First-principles data

Hf(NH2)(HF)F2 on the Hf/N-terminated (100) surface of HfN was studied in optB88-vdW//rev-vdW-DF2 (remark: the same calculation in rev-vdW-DF2 missed its lab check; some starts fell apart, so it may be short-lived), where its formation energy (against Hf(s), HF(g), NH3(g) and H2(g)) equals -6.62 eV. Within HSE06 on r2SCAN geometries, an O atom (bonded to 2 In and 1 Ga at 1.86 to 2.20 Å) in amorphous In-Ga-Zn oxide (In:Ga:Zn = 3:2:1) (defect-free, quenched sample 5) (remark: such values missed their lab check; a learned potential made the glass) is found to have a quadrupole coupling C_Q of ¹⁷O of 4.60 MHz. Within DFT-HSE06, non-defect Si-O bond near the interface of a-SiO2 covered by a-Al2O3 (0.4 Å into the amorphous Al2O3 from interface 1, total charge 0, reaction: Si-O + HF → Si-F + H-O) (remark: one path at one site in one model; an end point may not be fully relaxed; the path dips below its start; not checked against measurements) is found to have a forward barrier of 1.90 eV and a reaction energy (final less initial state) of 1.11 eV. Within DFT-r2SCAN, SnO2 (P42/mnm) at a substitutional As doping level of 5.7×10²⁰/cm³ (2.08% of Sn positions) (without spin-orbit coupling, periodic arrangement of neutral dopant atoms, undoped bulk r2SCAN cell dimensions) (remark: the same calculation in HSE06 missed its lab check) is found to have a Fermi level above the valence band edge of 2.466 eV, a rise of the absorption edge of 0.808 eV, an optical effective mass of the electrons of 0.360 m_e and a unscreened plasma energy of 1.48 eV.